Simulation summary

crystal & symmetry & case & functional & remark & result \\
\hline
added Zr atom in a-Ti42C17N41 & - & geometry-optimized from the largest cavities, site average & r2SCAN & a learned potential made the glass & Bader effective charge of Zr at its stable site, positive for electron loss 2.09 e; volume of the Bader basin of Zr at its resting site 12.6 Å^3; magnetic moment on Zr at its relaxed site 0.0 Bohr magnetons; minimum interatomic distance to Zr at its resting site 2.12 Å \\
gaseous HfF3(NH3) & - & name: amminetrifluorohafnium & CCSD(T)//ωB97X-D3(BJ) & not checked against measurements & first vertical ionization energy 6.94 eV; adiabatic ionization potential 5.84 eV; EA_vert 0.67 eV; adiabatic electron affinity Eea 0.84 eV; vertical photodetachment energy of the anion 1.00 eV \\
θ-copper dialuminide & I4/mcm & substitutional Au on the Al site (AuAl) & RPBE & not checked against measurements & algebraically smallest eigenvalue of Pij, the elastic dipole tensor (positive if the crystal expands) -1.2 eV; intermediate principal elastic dipole component (sign convention: positive = expansive) 1.0 eV; largest principal value of the elastic dipole tensor (positive for lattice expansion) 3.2 eV \\
the reaction Al(CH3CH(CH2)CH3)3Cl* → Al(CH3CH(CH2)CH3)2Cl* + CH3CH(CH2)CH3* on Al/Rh-terminated RhAl(110) & - & - & optB88-vdW//rev-vdW-DF2 & this method puts whole depositions too far uphill; an adsorbate has partly split & reaction energy with each species adsorbed separately -0.88 eV \\